Simulation summary

Q: What does HSE06-D3//r2SCAN+rVV10 give for N2O adsorbed on bare Si(100), with buckled dimers (p(2×2)) (coverage 0.85 per nm², reacted: split into N2 (unbound) and O (on Si), 1 N-O bond opened) (remark: the same calculation in r2SCAN+rVV10 missed its lab check; other products may be lower)?
A: The adsorption energy with surface reaction, referenced to the gas-phase molecule (exothermic negative) is -4.30 eV.

Q: What does rev-vdW-DF2//r2SCAN+rVV10 give for BuNH2 adsorbed on hydroxylated anatase TiO2(001), with 4.7 terminal OH per nm² (coverage 0.78 per nm², reacted: C4H12N (with H from the surface, unbound)) (remark: not checked against measurements; the real surface's reconstruction is left out; other products may be lower)?
A: The adsorption energy with surface reaction, referenced to the gas-phase molecule (exothermic negative) is -1.37 eV.

Q: What does r2SCAN+rVV10 give for Ta(NMe2)5 adsorbed on Mo(110), with half a layer of O in threefold hollows (2×1) (coverage 0.89 per nm², reacted: split into TaC8H24N4 (on Mo and O) and C2H6N (on Mo), 1 Ta-N bond opened) (remark: not checked against measurements; other products may be lower)?
A: The adsorption energy with surface reaction, referenced to the gas-phase molecule (exothermic negative) is -2.40 eV.

Task: estimate the HSE06-D3//r2SCAN+rVV10 result for Cl$_2$ on α-cristobalite SiO$_2$(101) with 2.4 trimethylsiloxy and 2.4 OH groups per nm² (coverage 0.61 per nm², reacted: split into CH3Cl (with CH3 from the surface, unbound) and Cl (on Si), 1 Cl-Cl bond opened) (remark: not checked against measurements; one of several forms of this termination; other products may be lower).
Answer: adsorption energy with surface reaction, referenced to the gas-phase molecule (exothermic negative) -2.65 eV